Compound	System	Method	Remark	Segregation energy from its most stable form, off the lattice sites beside an empty Co site, in bulk CoSi2 (negative if bound) [eV]
Mo substituting for Co at the coincidence interface of Si-terminated CoSi2(111) with two sheets of graphene	substituting for Co 0.5 Å from the interface plane, one solute atom per 1.10 nm², matched at 3:7 surface cells, rotated by 10.9°, graphene strained by 0.1% and 0.1%	r²SCAN+rVV10	not checked against measurements; an idealized interface, with no sites tried inside the graphene; the boundary rebuilt around the solute; the solute relaxes over 1 Å off that site	-1.29